First-principles data

1. L12 LuAl3 (Pm-3m), +2% biaxial strain in the (001) plane, other dimensions held: PBEsol (remark: doubtful) mean magnitude of the group velocity on the Fermi surface 6.733 10⁵ m/s